{"compound": "KTlCl4", "space_group": "I41/a", "system": "+1.5% biaxial strain in the (100) plane", "method": "PET-MAD-S 1.6 (machine-learned potential)", "energy difference ΔE with respect to the unstrained lattice [meV/atom]": 0.625, "avg. in-plane stress (+ = tension) [GPa]": 0.226}
{"compound": "Pd5Si2", "space_group": "C2/c, No. 15", "system": "pressure: 8 GPa", "method": "DFT (r2SCAN)", "lattice parameter a [Å]": 12.67, "b-axis length [Å]": 5.837, "lattice constant c [Å]": 5.384, "crystal density [g cm⁻³]": 9.886, "average nearest-neighbour interatomic distance [Å]": 2.344, "shortest Si–X distance (X in the first shell) [Å]": 2.335}
{"compound": "LiO2I", "space_group": "C2/c, No. 15", "method": "MACE-MPA-0 (machine-learned potential)", "mean atomic volume [A^3/atom]": 14}
{"compound": "Co2PtCu", "space_group": "Pmmm", "method": "hybrid DFT (HSE06)", "remark": "doubtful: it includes the strain energy of another functional's geometry", "enthalpy of formation [eV/atom]": -0.2}
{"compound": "SrW2S6", "space_group": "C2/m, No. 12", "method": "HSEsol", "calculated smallest direct gap [eV]": 1.435, "median energy of optical excitations [eV]": 3.855}
{"compound": "Zr2ScRh3", "space_group": "Immm", "method": "BEEF-vdW", "N(E) within ~0.2 eV of EF [states/eV per atom]": 0.624}
{"compound": "ZrTaMo4", "space_group": "Cmmm, No. 65", "method": "DFT (r2SCAN)", "crystal density [g cm⁻³]": 10.73, "average nearest-neighbour interatomic distance [Å]": 2.754, "lattice parameter a [Å]": 4.540, "b-axis length [Å]": 9.859, "lattice constant c [Å]": 4.538, "average distance from the Zr site to its 8 nearest neighbors [Å]": 2.852}
{"compound": "ZnBiAlSeTe3", "space_group": "P1, No. 1", "method": "DFT (PBEsol)", "mean atomic volume [A^3/atom]": 30}
{"compound": "CaHfN2", "space_group": "Pmmn, No. 59", "method": "DFT (PBEsol)", "remark": "without LO-TO splitting", "highest Γ-point phonon frequency [cm⁻¹]": 756}
{"compound": "Mo3Pd2", "space_group": "I4/mmm, No. 139", "method": "PET-OMAD-S (machine-learned potential)", "lowest optical phonon frequency at Γ (imaginary shown as negative) [cm⁻¹]": 54.38}
{"compound": "TiZr2S5Se", "space_group": "Cm", "system": "-2.25% biaxial strain in the (001) plane, other dimensions held", "method": "rev-vdW-DF2", "median energy of optical excitations [eV]": 2.230, "energy difference ΔE with respect to the unstrained lattice [meV/atom]": 7.906, "avg. in-plane stress (+ = tension) [GPa]": -2.561}
{"compound": "Sn3SiO8", "space_group": "I-42m, No. 121", "method": "vdW-DF2", "remark": "doubtful", "hole effective mass (harmonic mean over directions) [m₀]": 5.043}
{"compound": "C18H10Cl2N2O4", "space_group": "P21/c, No. 14", "system": "pressure: 3 GPa", "method": "r2SCAN+D3(BJ)", "d_max from N to its first coordination shell [Å]": 1.084, "ΔV/V [%]": -11.42}
{"compound": "Sr4ZnCdO6", "space_group": "C2/m", "system": "at 4 GPa", "method": "hybrid DFT (HSE06)", "mean atomic volume [A^3/atom]": 15}
{"compound": "LuMn2Al5", "space_group": "I4/mmm, No. 139", "method": "MS-B86bl", "remark": "doubtful: it includes the strain energy of another functional's geometry", "enthalpy of formation [eV/atom]": -0.3}
{"compound": "TiP-type HfAs", "space_group": "P63/mmc", "system": "+3% biaxial strain in the (0001) plane", "method": "DFT (PBEsol)", "N(E) within ~0.2 eV of EF [states/eV per atom]": 0.319, "energy difference ΔE with respect to the unstrained lattice [meV/atom]": 18.21, "avg. in-plane stress (+ = tension) [GPa]": 4.971}
{"compound": "TaNbN", "space_group": "Cm, No. 8", "method": "DFT (r2SCAN)", "lattice parameter a [Å]": 5.299, "b-axis length [Å]": 9.181, "lattice constant c [Å]": 4.956, "crystal density [g cm⁻³]": 11.90, "average nearest-neighbour interatomic distance [Å]": 2.152, "angle between the a and c axes of the conventional cell [deg]": 90.01}
{"compound": "TaPd", "space_group": "P4/nmm, No. 129", "system": "+2% strain applied along the [100] axis", "method": "EAM (force field)", "mean atomic volume [A^3/atom]": 17}
{"compound": "TiSe", "space_group": "Pnma, No. 62", "system": "-0.8% strain applied along the [001] axis", "method": "DFT (PBEsol)", "calculated E_gap [eV]": 0.0}
{"compound": "InGaO3", "space_group": "P61, No. 169", "system": "-3% strain applied along the [0001] axis", "observed": "unstrained InGaO3 (β-Ga2O3 type, C2/m): band gap = 3.3 eV (approximate)", "method": "hybrid DFT (HSE06)", "calculated smallest direct gap [eV]": 3.664, "energy difference ΔE with respect to the unstrained lattice [meV/atom]": 3.667, "σ_uniaxial (tensile > 0) [GPa]": -2.452}
{"compound": "AuScTe2", "space_group": "I-42d, No. 122", "system": "keeping the AgScTe2 lattice", "method": "HSEsol", "calculated E_gap [eV]": 1.7}
{"compound": "InAl2P2As", "space_group": "Imm2, No. 44", "method": "DFT (PBEsol)", "calculated smallest direct gap [eV]": 1.383}
{"compound": "Pt4CoCu5", "space_group": "C2/m, No. 12", "method": "BEEF-vdW", "enthalpy of formation [eV/atom]": -0.1}
{"compound": "PtMoO4", "space_group": "P-1", "method": "DFT (LDA)", "remark": "doubtful: it includes the strain energy of another functional's geometry", "enthalpy of formation [eV/atom]": -1.6}